{"formula": "orthorhombic CGe₃Si₆", "sg": "Imm2", "xc": "LDA", "lowest ω_opt(Γ) (< 0 if imaginary) [1/cm]": 81.73}
{"formula": "tetragonal AuCaCuGe₂", "sg": "I4̄m2", "xc": "GGA-PBEsol", "remark": "without LO-TO splitting", "maximum zone-center phonon frequency (no LO-TO splitting) [1/cm]": 247}
{"formula": "Zn2SnS4", "sg": "I-42m", "xc": "r²SCAN", "V/N [Å3/atom]": 22.5}
{"formula": "RuIr3", "sg": "P-6m2", "xc": "GGA-PBEsol", "volumetric mass density [g/cc]": 20.24, "average nearest-neighbor distance ⟨d_NN⟩ [Å]": 2.665, "lattice parameter along the a axis [Å]": 2.713, "c-axis lattice parameter [Å]": 8.726, "avg. NN distance at the Ir site (12 neighbors) [Å]": 2.705}
{"formula": "tetragonal Co₂Ge₂Lu", "sg": "I4/mmm", "case": "+3% [001] uniaxial strain, lateral dimensions fixed", "xc": "MS-B86bl", "electronic density of states near the Fermi level (within about 0.2 eV) [states/eV per atom]": 0.375}
{"formula": "trigonal S₇SeSnW₃", "sg": "P3m1", "xc": "r²SCAN+D3(BJ)", "remark": "without LO-TO splitting", "maximum zone-center phonon frequency (no LO-TO splitting) [1/cm]": 421}
{"formula": "2H-CuO₂Y", "case": "pressurized to 2.5 GPa", "xc": "PET-OMat-S (machine-learned potential)", "V/N [Å3/atom]": 15.2}
{"formula": "monoclinic SSe₃Ti₂", "sg": "Pm", "xc": "rVV10", "electronic density of states near the Fermi level (within about 0.2 eV) [states/eV per atom]": 0.277}
{"formula": "trigonal Al₃CuNi₂", "sg": "P3̄m1", "xc": "MACE-MPA-0 (machine-learned potential)", "V/N [Å3/atom]": 12.3}
{"formula": "Ba2SrO3", "sg": "Cmcm", "case": "at 1.5 GPa", "xc": "r²SCAN", "lowest ω_opt(Γ) (< 0 if imaginary) [1/cm]": 89.20, "direction-averaged optical dielectric constant": 4.064, "polarization-averaged long-wavelength refractive index": 2.016}
{"formula": "VCuN", "sg": "P4/nmm", "case": "at 12 GPa", "xc": "GGA-PBEsol", "lowest ω_opt(Γ) (< 0 if imaginary) [1/cm]": 96.68}
{"formula": "triclinic ClIRb", "sg": "P1̄", "xc": "GGA-PBEsol", "V/N [Å3/atom]": 39.8}
{"formula": "orthorhombic CoIrNbRu", "sg": "Pmmm", "xc": "HISS", "calculated VBM–CBM gap [eV]": 0.00}
{"formula": "tetragonal CaOSnSr₂", "sg": "P4/mmm", "xc": "GGA-PBEsol", "remark": "doubtful: the cell and its end members may not have kept one structure", "mixing energy relative to Ca₃SnO and Sr₃SnO in the Pm3̄m structure [meV atom⁻¹]": 19.71}
{"formula": "orthorhombic Ag₂BaGaSn", "sg": "Imm2", "xc": "GGA-PBEsol", "V/N [Å3/atom]": 24.2}
{"formula": "trigonal Al₃InSb₄", "sg": "P3m1", "xc": "GGA-PBEsol", "lowest ω_opt(Γ) (< 0 if imaginary) [1/cm]": 31.19, "directionally averaged lattice thermal conductivity κ_L at 300 K [W/(m·K)]": 12.52, "lattice thermal conductivity perpendicular to the c axis at 300 K [W/(m·K)]": 14.47, "κ_L along the c axis at 300 K [W/(m·K)]": 8.614, "isotopically pure lattice thermal conductivity κ_pure at 300 K, averaged over x, y and z [W/(m·K)]": 12.66}